DFT results

With PBEsol, we obtain for substitutional Zn on the Pd site (next to 2 Mo and 10 Pd) in Pd7Mo (space group Fmmm) (on 1 of 28 sublattice sites) (remark: doubtful: it relaxed to a cell whose proportions differ from the given one's by over 8%) a substitutional energy of -0.5 eV.

Calculations on the neutral S vacancy (9-fold site) in Bi2OS2 (space group Cmc2_1) (30-atom supercell, referenced to the pure elements) with HSE06 (remark: doubtful: it includes the strain energy of another functional's geometry) yield a ΔEf of 2.1 eV.

With LDA, we obtain for substitutional Bi on the Sb site (site 3 of 3) in In6P2AsSb3 (space group Pm) (on 1 of 6 sublattice sites) (remark: doubtful: it includes the strain energy of another functional's geometry) a substitutional energy of 0.4 eV.

Calculations on substitutional Sc on the Zr site (site 1 of 2) in GaCuZr (space group P-6m2) (on 1 of 12 sublattice sites) with r2SCAN yield an a of 4.155 angstrom, a cell parameter along the c axis of 6.625 angstrom, a mean distance between the dopant and its 14 nearest neighbours of 2.940 angstrom and a lattice volume change on a per-atom basis of 0.005 %.

Calculations on a neutral Br self-interstitial in Ba2CN2Br2 (space group C2/m) (cell size N_atoms = 28) with LDA yield a total spin moment per cell of 0.993 μB and a maximum site-projected spin moment of 0.101 μB.

With r2SCAN, we obtain for substitutional Si on the P site (site 2 of 2) in Al6P2As3Sb (space group Pm) (on 1 of 8 sublattice sites) a calculated largest Eg near the Fermi energy of 1.070 eV and a calculated HOMO-LUMO gap of 0.000 eV.

Calculations on a neutral Sc self-interstitial in Sc5CSe4 (space group I4/m) (30-atom supercell, referenced to the pure elements) with HSE06 (remark: doubtful: it includes the strain energy of another functional's geometry) yield a ΔEf of 3.9 eV.

With PBEsol, we obtain for Zn4HgSeTe4(11-20) (space group R3m) (8.6 Å thick) an EA of 3.8 eV.

Calculations on Ag3CuCa4Te4F4 (space group I-42m) with PBEsol yield a V/N of 20 A^3/atom.

With MS1, we obtain for the (0001) surface of Pd3Se2 (space group R32) (13.0 Å film) a work function of 5.2 eV.

Calculations on HgZnCu4Ge2S2Se6 (space group Cm) with PBEsol yield a V/N of 21 A^3/atom.

With vdW-DF3-opt2, we obtain for a slab cut parallel to the (110) plane of Cr2W6V3 (film thickness ~8 Å, plane indexed on the ordered lattice, Mo replacing the outermost Cr atoms) a calculated energy band gap of 0.0 eV.

With PBEsol, we obtain for VLiF6(100) (space group C2/m) (11.3 Å thick) a surface formation energy of 0.1 J/m2.

Calculations on Co2FeScC (space group P4/mmm) with MACE-MPA-0 (machine-learned potential) yield a G_Hill of 74.04 GPa, a polycrystalline Young's modulus (Hill) of 192.3 GPa, a stiffness matrix element C11 of 268.9 GPa, a stiffness matrix element C12 of 84.73 GPa, a stiffness matrix element C13 of 105.0 GPa and a stiffness matrix element C33 of 316.5 GPa.

Calculations on substitutional Pt on the Au site in AuRhNb6 (space group Pm-3) (on 1 of 4 sublattice sites) with vdW-DF-cx (remark: doubtful: it includes the strain energy of another functional's geometry) yield a substitutional energy of -1.2 eV.

Calculations on Pb5SSe2Te2 (space group I4mm) with r2SCAN yield a mh* (harmonic average over directions) of 0.228 m_e.